bare Co(0001), surface Co atom (bonded to 9 Co, and to Si of the adsorbate; level with the adsorbate-free surface's top heavy atom) beside the adsorbed product of the step SiCl4 → SiCl3* + Cl*, coverage 1.19 per nm² | r²SCAN on r²SCAN+rVV10 geometries (remark: the product may have lower forms) | Co Bader charge (ground state): -0.30 e | Q_Bader of Co (final state, incl. core-hole charge): -0.32 e | ground-state local spin moment of Co: 1.42 μB | Co local magnetic moment (spin part, with core hole): 0.32 μB